K$_2$AcLaS$_4$ (P2/m, monoclinic), barium at the lanthanum position, 1 in 4; MS-PBEl (remark: doubtful); M$_{tot}$ per cell: 0.912 μB
Fe2Si (P-3m1); GGA-PBEsol; density of states N(E) averaged over approximately E$_F$ ± 0.4 eV: 0.686 states/eV per atom; spin polarization near E$_F$: 21.63 %; largest local spin magnetic moment μ$_{spin}$: 2.519 μB
Sr$_2$MgIr$_4$Sb$_3$ (P$\bar{4}$m2, tetragonal); r²SCAN; density of states N(E) averaged over approximately E$_F$ ± 0.4 eV: 0.489 states/eV per atom
RuFe2Ga (F-43m), neutral Ru-on-Fe antisite (next to 4 Fe and 4 Ru), 32-atom cell; GGA-PBEsol; density of states N(E) averaged over approximately E$_F$ ± 0.4 eV: 1.060 states/eV per atom; spin polarization near E$_F$: 5.16 %; M$_{tot}$ per cell: 36.32 μB; largest local spin magnetic moment μ$_{spin}$: 2.595 μB
W$_8$Mo (I4/mmm, tetragonal), neutral vacant tungsten site (next to 2 Mo and 6 W), 27-atom cell, W-rich; GGA-PBEsol (remark: doubtful); ΔE$_f$: 3.48 eV
Zr$_5$AlSn$_2$ (C2/c, monoclinic), neutral vacant aluminum site, 32-atom cell; GGA-PBEsol; density of states N(E) averaged over approximately E$_F$ ± 0.4 eV: 1.077 states/eV per atom
RhCo (P3m1); r²SCAN; density of states N(E) averaged over approximately E$_F$ ± 0.4 eV: 1.051 states/eV per atom; spin polarization near E$_F$: -28.17 %; largest local spin magnetic moment μ$_{spin}$: 2.163 μB
HPbOI (C2/m, monoclinic), atomically thin sheet, 1 layer; LDA; calculated E$_{gap}$: 2.52 eV